First-principles data

Mo(PhEt)2 adsorbed on Mo(321) precovered with 5.4 CO per nm², 1.67 nm² cell, PhEt: ethylbenzene | RPBE//rev-vdW-DF2 (remark: the same calculation in rev-vdW-DF2 missed its lab check on clean surfaces; an adsorbate's ring lies on the surface, and has nearly left its metal) | adsorption energy (negative if bound): -1.11 eV | change in adsorption energy from the clean surface (positive if weaker): 1.77 eV
SiHCl₃ adsorbed on Co-precovered (5.4 nm⁻²) Si-terminated CoSi₂(111), lateral cell area: 1.12 nm² | rev-vdW-DF2 (remark: this method missed its lab check on clean surfaces; it may split as it lands) | adsorption energy (negative if bound): -0.99 eV
HCl on Rh(211) with 5.6 preadsorbed Cl atoms per nm², lateral cell area: 1.07 nm² | r2SCAN+rVV10//rev-vdW-DF2 (remark: the same calculation in rev-vdW-DF2 missed its lab check on clean surfaces; the slab's lower magnetic state isn't used) | adsorption energy (negative if bound): -0.67 eV
SiH₄ on Ru(0001) with 5.9 preadsorbed Cl atoms per nm², lateral cell area: 1.02 nm² | rev-vdW-DF2 (remark: this method missed its lab check on clean surfaces; a pose with a barely broken bond is lower; an adsorbed state may be short-lived; only a state on top of the layer, and a chemisorbed one may have been missed; it may split as it lands) | adsorption energy (negative if bound): -0.21 eV
SiH₃(NiPr₂) adsorbed on Cl-terminated Si(111), with one Cl on each top Si atom, not dissociated, surface concentration 0.87E14 cm-2 | RPBE-D3//r2SCAN+rVV10 (remark: not checked against measurements; the gap nearly closes, so it's sensitive to the cell and method) | adsorption energy (negative if bound): -0.40 eV
SiH(CH₃)₃ on Ir(111) with 7.8 preadsorbed Cl atoms per nm², lateral cell area: 1.03 nm² | rev-vdW-DF2 (remark: this method missed its lab check on clean surfaces; the search may have missed a lower arrangement of the layer) | adsorption energy (negative if bound): -0.31 eV
octafluorocyclobutane adsorbed on aminated monoclinic HfO2(001), with 3.8 bridging NH2 and 3.8 bridging OH per nm², not dissociated, surface concentration 0.95E14 cm-2 | rev-vdW-DF2//r2SCAN+rVV10 (remark: not checked against measurements; the surface is metastable, as it has a lower form) | adsorption energy (negative if bound): -0.31 eV
XeF₂ on a GaN(0001) slab with OH on three out of four top Ga atoms and H₂O on the others, not dissociated, surface concentration 0.95E14 cm-2 | HSE06-D3//r2SCAN+rVV10 (remark: not checked against measurements; the slab has an unscreened polarization field; the surface is metastable, as it has a lower form; at best metastable, as a reacted form is lower in r2SCAN+rVV10) | adsorption energy (negative if bound): -0.41 eV